First-principles data

As measured, IrAl (Pm-3m) has a density of 13.709 g/cm³ (X-ray). r²SCAN gives B2 IrAl (Pm-3m) a ρ_calc of 13.58 g/cm^3, an E_compound − E_competing phases of -132 meV atom⁻¹, a cohesive energy of 6.40 eV per atom and a total DOS at the Fermi energy of 0.18 per eV per atom. r2SCAN+rVV10 predicts that CaBeB2O5 (C2) has a ρ_calc of 2.89 g/cm^3, an E_compound − E_competing phases of 92 meV atom⁻¹ and a cohesive energy of 6.56 eV per atom. r2SCAN+rVV10 gives elpasolite Rb2KGaF6 (Fm-3m) a ρ_calc of 3.93 g/cm^3, an E_compound − E_competing phases of 5 meV atom⁻¹ and a cohesive energy of 4.21 eV per atom. PBEsol predicts that HfZrGa (P6_3/mmc) has a ρ_calc of 9.84 g/cm^3 and a total DOS at the Fermi energy of 0.90 per eV per atom. r2SCAN+rVV10 predicts that ZnGeSbP (Cc) has a ρ_calc of 5.13 g/cm^3 and a cohesive energy of 3.15 eV per atom. r²SCAN predicts that SrCdS2 (Pnma) has a ρ_calc of 4.47 g/cm^3 and a cohesive energy of 3.78 eV per atom. PBEsol gives LiCaLaIr3 (R3m) a ρ_calc of 11.83 g/cm^3 and a total DOS at the Fermi energy of 1.09 per eV per atom. r²SCAN gives Na4O(O2) (P2/m) a ρ_calc of 2.28 g/cm^3, an E_compound − E_competing phases of 45 meV atom⁻¹ and a cohesive energy of 3.05 eV per atom. r²SCAN gives PtSe (P42/mmc) a ρ_calc of 10.51 g/cm^3, an E_compound − E_competing phases of 17 meV atom⁻¹ and a cohesive energy of 4.48 eV per atom. r²SCAN gives RuPdAl2 (Fm-3m) a ρ_calc of 8.02 g/cm^3, a cohesive energy of 5.24 eV per atom and a total DOS at the Fermi energy of 0.36 per eV per atom. r2SCAN+rVV10 gives BaSrNCl (R3m) a ρ_calc of 4.59 g/cm^3, an E_compound − E_competing phases of 3 meV atom⁻¹ and a cohesive energy of 4.27 eV per atom. r2SCAN+rVV10 gives PbHfCl6 (P-31c) a ρ_calc of 4.46 g/cm^3, an E_compound − E_competing phases of 17 meV atom⁻¹ and a cohesive energy of 4.09 eV per atom. In experiments on KBF4 (Pnma), the density is 2.505 g/cm³ (293 K). r2SCAN+rVV10 predicts that KBF4 (F-43m) has a ρ_calc of 2.34 g/cm^3, an E_compound − E_competing phases of 69 meV atom⁻¹ and a cohesive energy of 5.01 eV per atom. PBEsol predicts that ScCl2 (R3m) has a ρ_calc of 2.76 g/cm^3 and a total DOS at the Fermi energy of 0.24 per eV per atom. r²SCAN predicts that InThSe (P4/nmm) has a ρ_calc of 8.79 g/cm^3, an E_compound − E_competing phases of 42 meV atom⁻¹, a cohesive energy of 4.87 eV per atom and a total DOS at the Fermi energy of 0.51 per eV per atom. r²SCAN gives LaTcRh2Si2 (Cmmm) a ρ_calc of 8.21 g/cm^3, a cohesive energy of 5.93 eV per atom and a total DOS at the Fermi energy of 0.501 per eV per atom. r²SCAN predicts that thortveitite-type In2Ge2O7 has a ρ_calc of 5.66 g/cm^3, an E_compound − E_competing phases of -5 meV atom⁻¹ and a cohesive energy of 4.79 eV per atom. PBEsol predicts that ordered Sr0.5Ca0.5Hg (Fm-3m) has a ρ_calc of 7.85 g/cm^3 and a total DOS at the Fermi energy of 0.63 per eV per atom. r²SCAN gives BaGa2H2 (P-3m1) a ρ_calc of 5.29 g/cm^3, an E_compound − E_competing phases of -92 meV atom⁻¹, a cohesive energy of 3.03 eV per atom and a total DOS at the Fermi energy of 0.04 per eV per atom. r²SCAN predicts that Li2LaSb (Fm-3m) has a ρ_calc of 5.41 g/cm^3, an E_compound − E_competing phases of 216 meV atom⁻¹, a cohesive energy of 3.01 eV per atom and a total DOS at the Fermi energy of 0.47 per eV per atom. r²SCAN predicts that NaAlSi2S6 (Cc) has a ρ_calc of 2.04 g/cm^3, an E_compound − E_competing phases of 13 meV atom⁻¹ and a cohesive energy of 4.20 eV per atom. Measurements on TiO2 (I4/m) find a density of 3.46 g/cm³ (hollandite TiO2(H)). Measurements on TiO2 (rutile, P42/mnm) find a cohesive energy of 6.63 eV per atom. r2SCAN+rVV10 predicts that hollandite TiO2 (I4/m) has a ρ_calc of 3.48 g/cm^3, an E_compound − E_competing phases of 83 meV atom⁻¹ and a cohesive energy of 6.84 eV per atom. r²SCAN gives LuMgF5 (P2_12_12_1) a ρ_calc of 6.26 g/cm^3, an E_compound − E_competing phases of 87 meV atom⁻¹ and a cohesive energy of 5.56 eV per atom. Measurements on CaGaN (phase not stated) find a density of 4.29 g/cm³ (tetragonal). optB86b-vdW predicts that CaGaN (P4/nmm) has a ρ_calc of 4.33 g/cm^3, an E_compound − E_competing phases of -41 meV atom⁻¹ and a total DOS at the Fermi energy of 0.15 per eV per atom.